| Crystal | Space group | Case | Theory | Remark | Result |
|---|---|---|---|---|---|
| the reaction SiI2OCH3* → CH3O* + SiI2* on Si-terminated HfSi(210) (axes b < c < a) | - | - | harmonic transition-state theory on r²SCAN+rVV10//rev-vdW-DF2 | the same calculation in rev-vdW-DF2 missed its lab check on barriers | log10 k$_f$(200 °C) in s⁻¹ 5.1; log10 k$_f$(300 °C) in s⁻¹ 6.5; log10 k$_f$(400 °C) in s⁻¹ 7.5; log10 of the backward rate constant in site⁻¹ s⁻¹ at 300 °C and unit coverages 4.8 |
| magnesium oxide | #225 | $\mathrm{Zn_{i}}$ migration, path: the lowest for long-range travel, charge 0 | PBEsol | not checked against measurements | diffusion energy barrier 0.87 eV; migration volume ΔV$_m$ = ∂E$_m$/∂P 3.0 Å^3; dE_m/dε for in-plane biaxial strain, (001) plane (ε > 0 in tension, min. over orientations) -53 meV/%; strain derivative of the migration barrier for biaxial strain in the (001) plane (tensile positive), maximum over orientations -16 meV/%; minimum strain derivative of the migration barrier over orientations, uniaxial stress along [110] (tensile strain positive) -96 meV/%; largest (most positive) strain coefficient of the migration energy among orientations, under uniaxial tension along [110] 46 meV/% |
| atomic Cl adsorbed on Si-terminated PtSi(011) (axes b < a < c) precovered with 7.6 Pt per nm² | - | 1.58 nm² cell | optB88-vdW//rev-vdW-DF2 | the same calculation in rev-vdW-DF2 missed its lab check on clean surfaces; the surface itself rearranges; the layer has a lower arrangement that the search missed | ΔE$_{ads}$ (negative for stable adsorption) -3.54 eV; ΔΔE_ads vs. clean surface (positive = weaker binding) 0.25 eV |
| bilayer of SnSSe (S-Sn-Se from the bottom) on SnSSe (Se-Sn-S from the bottom) in AcB CaB stacking | - | site letters run upward through the stack, cations lowercase and anions uppercase | rev-vdW-DF2 with spin-orbit coupling | not checked against measurements | mean on-site electrostatic potential of the top layer with respect to that of the bottom layer -40.2 mV |
| elementary step CH$_3$N(CH$_3$)CH$_2$CH* → N(CH$_3$)$_2$* + CH$_2$CH* over (Ni,Si)-terminated NiSi(010) indexed with b < a < c | - | - | r²SCAN+rVV10//rev-vdW-DF2 | the same calculation in rev-vdW-DF2 missed its lab check | activation barrier relative to the adsorbed reactant 0.95 eV |
| cobalt at the symmetric [$\bar{1}$11] tilt boundary Σ7 (321) of fcc copper | - | on Cu sites, solute coverage 4.18 atoms/nm² | PBEsol | the solute's site lies off the boundary plane | μ(Co solute) 1.25 μ_B |
| extra Ir atom in PSG with P:Si = 1:8 | - | E$_F$ − E$_{VBM}$ = E$_g$/2 | HSE06 on r²SCAN geometries | not checked against measurements; the glass is a bond-switching model | preferred charge state 0.00 e |
| gaseous GaMe2(SiMe3) | - | name: dimethyl(trimethylsilyl)gallium | binary-encounter-Bethe (BEB) theory on G0W0 levels//ωB97X-D3(BJ) | not checked against measurements | electron-impact ionization rate constant (Maxwellian EEDF, T$_e$ = 2 eV) 7.4e-16 m³/s; electron-impact ionization rate constant (Maxwellian EEDF, T$_e$ = 3 eV) 5.6e-15 m³/s; electron-impact ionization rate constant (Maxwellian EEDF, T$_e$ = 5 eV) 3.5e-14 m³/s; electron-impact ionization rate constant (Maxwellian EEDF, T$_e$ = 10 eV) 1.7e-13 m³/s |
| Ti-site Y in amorphous Ti$_{38}$B$_{25}$N$_{37}$ | - | averaged over sites | RPBE on r²SCAN geometries | not checked against measurements; a learned potential made the glass; only 2 sites gave a value; sites were chosen for an easy hop of the host's atom | binding energy to a neighboring Ti vacancy (positive = attractive) 0.75 eV; difference in vacancy-mediated diffusion activation energy from Ti self-diffusion, taken as barrier difference less vacancy binding energy -1.47 eV |
| a-In-Ga-O (cation ratio In:Ga = 3:1) | - | In atom (bonded to 5 O; 3.85 Å from the defect) at an O vacancy with one H 2.3 Å away (charge -1; as H on metal; the missing O was bonded to 4 In; the metals nearest to the vacant site are Ga at 1.6 Å, In at 2.2 Å, In at 2.3 Å, In at 2.6 Å and In at 3.7 Å) | HSE06 on r²SCAN geometries | such values missed their lab check, which had only other elements; a learned potential made the glass; it may ionize in a larger cell; metals trap two of the electrons, and in HSE06 such forms are almost never as stable as charge +1; the sign means little, as η is near 1 | QCC C_Q for In-115 -245 MHz |
| clean Ru(0001) | - | one impact of a neutral 50 eV Ar atom, incidence: normal, aim offset: 0.1 Å from the highest Ru, impact parameters: 0.10 Å (Ru, top) and 1.48 Å (Ru, 2.0 Å below top), slab: 0 K | RPBE on r²SCAN geometries | not checked against measurements; one trajectory, not a mean | E(relaxed slab) + E(departed species at rest) − E(initial slab) − E(free projectile) 7.41 eV |
| ditantalum nitride | #162 | Ta-site Fe (FeTa), rich limits from the elemental reference phases or the onset of spontaneous vacancy formation, neglecting secondary compound phases | optB86b-vdW on r²SCAN geometries | not checked against measurements | heat of solution of bulk iron at the Ta-rich limit 2.02 eV; heat of solution of bulk iron at the N-rich limit 0.47 eV |
| monoclinic hafnium oxide | #14 | S–vacancy complex (SO–VO), O site (3 × Hf, 2.04–2.14 Å), q = -2 | r2SCAN | such values missed their lab check, which had only other elements; the frozen core may make Hf's shifts 10 to 20% too large | Hf 4f initial-state CLS (binding-energy scale, perfect-crystal reference) of one atom at a distance of 4.4 Å from the defect centre -0.54 eV |
| SiClF$_3$* → SiF$_3$* + Cl* on Si/Ti-terminated Ti$_5$Si$_3$(0001) | - | - | rev-vdW-DF2 | this method missed its lab check; the program warned about an electronic state | activation barrier relative to the adsorbed reactant 0.46 eV; apparent activation energy relative to the gas-phase reactant -1.40 eV |
| gas-phase dissociation SbMe2Ph → SbMe2 + Ph | - | - | B2GP-PLYP-D3(BJ)//ωB97X-D3(BJ) | not checked against measurements | BDE at 0 K 3.02 eV |
| nickel | #225 | sheared along [001] on (110), cell otherwise free to relax | RPBE | the same calculation in PBEsol missed its lab check; in PBEsol an instability sets in before the peak | ideal shear strength τ$_{max}$ (first peak of true stress vs. strain) 24.8 GPa |
| second transition state in the aqueous cleavage of the In-P bond of In(OH)2(H2O)-PH2 (a cluster model of InP) by acetic acid | - | 3 further explicit waters, etchant at 1 mol/L, a path on which the metal first binds the new group; at this point: In-O forms | B3LYP-D4/C-PCM | - | interatomic distance r(In-P) for the bond to the departing group 2.517 angstrom; magnitude of the imaginary vibrational frequency 59 cm^-1; In···O distance for the bond being formed 2.753 angstrom; angle between the incoming and leaving groups at the reaction center 162 ° |
| hydroxylated α-cristobalite SiO$_2$(101) (single silanols, 4.9 OH/nm²) | - | band of the antisymmetric Hf-Cl stretch of Cl bonded to Hf (one mode per cell) at the reacting site before the step O-HfCl3* + iPrOH → O-HfCl2(OiPr)* + HCl (earlier: HfCl4 binds at O-H and loses Cl as HCl), 1.6 nm² per periodic cell | rev-vdW-DF2 | - | mean bond distance of the stretching bonds 2.373 angstrom |
| InAs(111)B-2×2 free of foreign adsorbates | - | neutral Sb atom on As's site, in-plane supercell area 1.92 nm² | HSE06-D3(BJ)//r²SCAN+rVV10 | r2SCAN+rVV10 missed its lab check | E$_{seg}$(5→adatom) (negative = favourable) -0.33 eV; segregation energy from the fifth atomic layer to a top-layer site that bears an adatom (negative if favourable) -0.08 eV; surface segregation energy from the fifth atomic layer to a threefold site (negative if favourable) -0.20 eV; third-atomic-layer segregation energy referenced to the fifth atomic layer (negative if exothermic) -0.02 eV |
| a-In-Zn-O (cation ratio In:Zn = 1:1) | - | O atom (of a hydroxyl; neighbours Zn at 2.18 Å (which has 5 O), In at 2.24 Å (5 O), In at 2.25 Å (5 O); H at 0.986 Å; 0.99 Å from the defect) at interstitial H (charge +1; as a hydroxyl; nearest metals Zn at 2.3 Å, Zn at 2.3 Å, Zn at 2.6 Å, In at 2.6 Å and In at 2.8 Å) | r²SCAN with a full core hole | such values missed their lab check; a learned potential made the glass | change in oxygen K-edge X-ray absorption onset energy from that of the same atom without the defect 1.66 eV; O K-edge XAS centroid shift vs. the same atom in the defect-free structure 1.10 eV |
| alpha-quartz germanium dioxide | #152 | Al–P complex (AlGe–PGe), charge +1, spin 1/2, about C1 symmetry, nucleus: Ge with 4 O at 1.73 to 1.75 Å, 3.99 Å from the atom with the most spin | HSE06 | HSE06, which gave the structure, may spread the hole too far | nuclear quadrupole coupling constant C$_Q$ of ⁷³Ge 13.2 MHz; η$_Q$ 0.57; Voronoi spin population of the atom -0.001 electrons; net s-electron spin within the atom's projector augmented-wave sphere -0.001 electrons; integrated p spin density inside the atomic PAW sphere -0.001 electrons; d-orbital spin population in the atom's PAW sphere 0.001 electrons |
| wurtzite AlN | P63mc | Sc on Al's site next to interstitial N, charge -1, Cs symmetry | r2SCAN | - | d(N–N) at the defect 1.483 angstrom; total spin moment m$_{spin}$ 0 μ_B |
| In$_2$O$_3$ with an amorphous structure | - | O atom (bonded to 3 In at 2.11 Å), defect-free, melt-quenched sample 6 | r2SCAN | such values missed their lab check; a learned potential made the glass | ¹⁷O quadrupolar coupling constant C_Q 5.98 MHz; asymmetry parameter η of the electric field gradient tensor 0.40 |
| the reaction Rh(MeCp)(chd)* → Rh(chd)* + (MeCp)* on Rh(211) precovered with 7.3 CO per nm² | - | 1.78 nm² cell, chd: 1,3-cyclohexadiene | harmonic transition-state theory on optB88-vdW//rev-vdW-DF2 | the same calculation in rev-vdW-DF2 missed its lab check on clean surfaces' barriers; may be too fast, as any rise to the separated fragments isn't counted | log10 k$_f$(200 °C) in s⁻¹ 3.0; log10 k$_f$(300 °C) in s⁻¹ 4.7; log10 k$_f$(400 °C) in s⁻¹ 5.9; decadic logarithm of the reactive sticking coefficient at 300 °C in the absence of blocking by the layer 0.0 |